DFT results

[RPBE] threefold-coordinated Ge atom with one dangling bond and three Ge neighbours, near the interface between GeO2 and Ge(001), 0.9 Å into the Ge from interface 1, total charge 0, reaction: Ge-Cl + H2O → Ge-OH + HCl (remark: one path at one site in one model; the products have a lower arrangement; not checked against measurements): energy of the final state relative to the neutral passivated site alone and H2O in the gas = 1.15 eV
[RPBE] a Ge dangling bond (backed by three Ge) near the interface of Al2O3 on Ge(001), 0.7 Å into the Ge from interface 1, the upper (001) face of Ge against Al2O3, total charge 0, reaction: Ge-H + H2O → Ge-OH + H2 (remark: one path at one site in one model; an end point may not be fully relaxed; not checked against measurements): energy of the final state relative to the neutral passivated site alone and H2O in the gas = 1.15 eV